BAs (F-43m) with Cd on 3.12% of the B sites (1.1×10²¹ cm⁻³) (periodic array of neutral dopants, at the undoped r2SCAN lattice, no spin-orbit coupling) was studied in TASK on r2SCAN geometries (remark: not checked against measurements), where its depth of the Fermi level below the VBM equals 0.363 eV and its depth of E_F below the CB edge equals 1.640 eV.
Si-doped GaSb (F-43m, 6.25% of Sb sites substituted, 1.1×10²¹ cm⁻³) (non-SOC calculation, ordered array of charge-neutral dopants, undoped r2SCAN+rVV10 cell parameters) was studied in LAK on r2SCAN geometries (remark: not checked against measurements), where its rigid-band Fermi energy measured downward from the valence band edge of the dopant-free host at matched hole density equals 0.388 eV and its rigid-band density of states at the Fermi level of the undoped host at the same hole concentration equals 4.7e+21 per eV per cm³.
γ-InSe (R3m) with P on 3.12% of the Se sites (5.3×10²⁰ cm⁻³) (bulk layered crystal, periodic array of neutral dopants, site beside 3 In (in its layer's lower half, along z), at the undoped r2SCAN+rVV10 lattice, site symmetry 3m, no spin-orbit coupling) was studied in r2SCAN on r2SCAN+rVV10 geometries (remark: not checked against measurements; another form is close in energy, and other methods may prefer it), where its ε_v − ε_F for the undoped host with a jellium background at matched hole concentration equals 0.311 eV.
GaP:Mg (F-43m, N_Mg = 7.7×10²⁰ cm⁻³, 3.12% of Ga sites) (periodic dopants in charge state q = 0, undoped lattice parameters from r2SCAN, w/o SOC) was studied in TASK on r2SCAN geometries (remark: not checked against measurements), where its rigid-band Fermi energy measured downward from the valence band edge of the dopant-free host at matched hole density equals 0.229 eV and its rigid-band density of states at the Fermi level of the undoped host at the same hole concentration equals 5.2e+21 per eV per cm³.
2H-MoSe2 (P63/mmc) with a substitutional Ti_Mo density of 6.7×10²⁰ cm⁻³ (4.17% of the Mo sublattice) (layered crystal in bulk form, neutral dopant superlattice, r2SCAN+rVV10 cell parameters of the undoped host, SOC excluded) was studied in LAK on r2SCAN+rVV10 geometries (remark: not checked against measurements), where its rigid-band Fermi energy measured downward from the valence band edge of the dopant-free host at matched hole density equals 0.402 eV and its rigid-band density of states at the Fermi level of the undoped host at the same hole concentration equals 8.9e+21 per eV per cm³.
Within HSE06 on r2SCAN geometries, As-doped ZnSe (F-43m, 6.25% of Se sites substituted, 1.4×10²¹ cm⁻³) (periodic dopants in charge state q = 0, undoped lattice parameters from r2SCAN, w/o SOC) (remark: not checked against measurements) is found to have a depth of the Fermi level below the VBM of 0.167 eV and a depth of E_F below the CB edge of 2.357 eV.
Within r2SCAN on r2SCAN+rVV10 geometries, 2H-MoS2 (P63/mmc) with a substitutional N_S density of 5.8×10²⁰ cm⁻³ (1.56% of the S sublattice) (layered crystal in bulk form, neutral dopant superlattice, r2SCAN+rVV10 cell parameters of the undoped host, SOC excluded) (remark: not checked against measurements) is found to have a rigid-band Fermi energy measured downward from the valence band edge of the dopant-free host at matched hole density of 0.321 eV and a rigid-band density of states at the Fermi level of the undoped host at the same hole concentration of 2.9e+21 per eV per cm³.
BAs (F-43m) with Mg on 3.12% of the B sites (1.1×10²¹ cm⁻³) (periodic array of neutral dopants, at the undoped r2SCAN lattice, no spin-orbit coupling) was studied in LAK on r2SCAN geometries (remark: not checked against measurements), where its ε_v − ε_F for the undoped host with a jellium background at matched hole concentration equals 0.385 eV.